Simulation summary

When Ir(acac)(CO)2* → Ir(CO)2* + acac* on Ir(111)/C2H5 (5.0 C2H5 per nm²) (1.61 nm² cell, acac: acetylacetonate) is calculated with harmonic transition-state theory on RPBE//rev-vdW-DF2 (remark: DFT didn't follow the whole path; may be too fast, as any rise to the separated fragments isn't counted), the log10 of the reaction probability per collision from the gas (300 °C, if the layer doesn't block it) is -59.5.

We ran r²SCAN on a selenium vacancy defect next to a nitrogen substitutional on selenium in 2H-WSe2 (2H polytype, at the measured lattice, charge +1, C3v symmetry, local vibrational mode: the highest of 2, 2-fold degenerate) and found that its harmonic wavenumber is 722 cm-1, its harmonic wavenumber (from the fewer displacements used to compare functionals) is 724 cm-1 and its harmonic wavenumber (¹⁵N in place of ¹⁴N at the defect's N) is 698 cm-1.

When an O atom (neighbours Zn at 2.18 Å (which has 4 O), In at 2.21 Å (6 O), In at 2.23 Å (5 O), In at 2.28 Å (6 O)) in a-InZnO (In:Zn = 2:1) (defect-free, quenched sample 5) is calculated with r²SCAN (remark: not checked against measurements; a learned potential made the glass), the initial-state O 1s binding-energy shift (relative to its element's mean in the defect-free film) is 0.01 eV.

We ran PBEsol on HSE06 geometries on a sulfur substitutional on nitrogen next to a lithium substitutional on aluminum in AlN (charge 0, spin 1/2, about Cs symmetry, nucleus: S with 1 Li at 2.17 Å and 3 Al at 2.19 to 2.26 Å, part of the defect, 3.12 Å from the atom with the most spin) and found that its quadrupole coupling eQVzz/h of ³³S is 7.06 MHz and its net spin on the atom (in its Voronoi cell) is 0.042 electrons.

When the aqueous cleavage of the B-O bond of B(OH)2-OSi(OH)3 (a cluster model of borosilicate glass) by F⁻ (1 further explicit water, etchant at 1 mol/L, associative path) is calculated with DLPNO-CCSD(T)/CBS//B3LYP-D4 plus ωB97M-V/SMD solvation (remark: this method missed its lab check; with so few waters the separated reactants lie too high, so the etchant seems too reactive), the Gibbs energy of the reactant complex relative to the separated reactants (25 °C) is -31.2 kJ/mol, the Gibbs energy of the first transition state relative to the separated reactants (B-F forms, 25 °C) is 4.9 kJ/mol, the Gibbs energy of the intermediate relative to the separated reactants (adduct, 25 °C) is -37.5 kJ/mol, the Gibbs energy of the second transition state relative to the separated reactants (B-O breaks, 25 °C) is 41.3 kJ/mol and the Gibbs energy of the product complex relative to the separated reactants (25 °C) is -32.1 kJ/mol.

When the decomposition of surface-bound BHF2 to surface-bound BHF and fluorine adatom on Pt(111) is calculated with rev-vdW-DF2 (remark: not checked against measurements), the reaction energy (each species adsorbed separately) is 1.25 eV.

We ran r²SCAN on K migration by the vacancy mechanism in MoP (space group P-6m2) (on Mo's site, paired with a vacancy of Mo, rich limits set by the pure elements or spontaneous vacancies, ignoring other compounds) (remark: this method missed its lab check; a structure wasn't relaxed in its final electronic state; an upper bound; diffusion in real samples may be far faster) and found that its activation energy of diffusion with equilibrium vacancies (Mo-rich) is 5.86 eV and its activation energy of diffusion with equilibrium vacancies (P-rich) is 4.44 eV.

We ran G0W0@ωB97X-D3(BJ)//ωB97X-D3(BJ) on gaseous Ni(dmap)2 (name: bis(1-dimethylamino-2-propoxo)nickel) (remark: not checked against measurements) and found that its binding energy of occupied level 7 (counted from the highest, with levels of like energy grouped) is 9.7 eV, its binding energy of occupied level 8 (counted from the highest, with levels of like energy grouped) is 9.8 eV, its binding energy of occupied level 9 (counted from the highest, with levels of like energy grouped) is 9.8 eV, its binding energy of occupied level 10 (counted from the highest, with levels of like energy grouped) is 11.2 eV, its binding energy of occupied level 11 (counted from the highest, with levels of like energy grouped) is 12.0 eV and its binding energy of occupied level 12 (counted from the highest, with levels of like energy grouped) is 12.2 eV.

When Cl/CoSi2(111) (Si-Co-Si trilayer termination) at 3.6 Cl nm⁻², from the clean surface (1.10 nm² cell) is calculated with r2SCAN+rVV10, the work function is 5.57 eV and the change in work function from the unmodified surface is 0.24 eV.

We ran r2SCAN+rVV10//rev-vdW-DF2 on the elementary step Al(CH2CHCH2)I* + * → Al(CH2CHCH2)* + I* on NiAl(100) with Al termination (remark: this method puts whole depositions too far uphill) and found that its reaction energy (each species adsorbed separately) is -0.50 eV.

We ran LAK on r2SCAN geometries on an O atom (bonded to 3 Ga and 1 Zn; 2.51 Å from the defect) at interstitial H (charge -1; as H on metal; nearest metals Ga at 1.6 Å, Zn at 2.2 Å, Zn at 2.8 Å, Ga at 2.9 Å and Ga at 3.0 Å) in a-GaZnO (Ga:Zn = 5:1) (remark: such values missed their lab check; a learned potential made the glass; usually not the lowest form at this charge) and found that its quadrupole coupling C_Q of ¹⁷O is 1.94 MHz.

We ran TASK on a Si vacancy near the interface of HfSiO4 on Si(001) (4.6 Å into the Si from interface 1, the upper (001) face of Si against HfSiO4, at a site bonded to 4 Si) (remark: one site in one model; shallow levels aren't counted; a nearby site is lower; a lower state of another sort isn't counted) and found that its stable charge with the Fermi level at the VBM of Si is 0.00 e and its stable charge with the Fermi level at the CBM of Si is -2 e.

We ran r2SCAN on HSE06 geometries on Ga on Ge's site next to Ga on Ge's site in rutile GeO2 (space group P42/mnm) (charge 0, spin 1, about Cs symmetry, nucleus: O with 2 Ge at 1.96 to 2.02 Å and 1 Ga at 2.08 Å, 3.0 Å from the atom with the most spin) (remark: in a test radical the isotropic part was over 25% off the all-electron value) and found that its isotropic ¹⁷O hyperfine coupling a is -34.9 MHz and its axial ¹⁷O hyperfine coupling b (A∥ = a + 2b) is -44.5 MHz.

We ran r2SCAN ΔSCF on r2SCAN+rVV10 geometries on an O atom (bonded to H and C; donating an H bond to O) of intact adsorbed acetic acid on hydroxylated hexagonal La2O3(0001), with 10.0 OH per nm² (coverage 0.83 per nm²) (remark: its lab check passed, but had no case like this; one of several forms of this termination; the surface is metastable, as it has a lower form; the substrate's O line converged slowly; at best metastable, as a reacted form is lower; a bond of the surface opens) and found that its initial-state part of the O 1s shift (relative to the substrate's own line) is 1.60 eV.

When a lithium interstitial next to a titanium substitutional on hafnium in monoclinic HfO2 (space group P21/c) (charge 0, spin 1/2, about C1 symmetry, nucleus: O with 2 Hf at 2.04 to 2.12 Å, 1 Li at 2.10 Å and 1 Ti at 2.12 Å, 2.12 Å from the atom with the most spin) is calculated with DD-PBE0 on HSE06 geometries, the isotropic ¹⁷O hyperfine coupling a is 2.19 MHz, the axial ¹⁷O hyperfine coupling b (A∥ = a + 2b) is -2.55 MHz, the quadrupole coupling eQVzz/h of ¹⁷O is -1.36 MHz and the net spin on the atom (in its Voronoi cell) is 0.017 electrons.

When a V_N–H complex near the SiO2/polar GaN interface (5.9 Å into the GaN from interface 2, the N face, (000-1), of GaN against SiO2) is calculated with r²SCAN (remark: one site in one model; not checked against measurements), the binding energy (positive if bound) relative to interstitial H 4.8 Å into the GaN (Fermi level at the CBM of GaN) is 1.97 eV.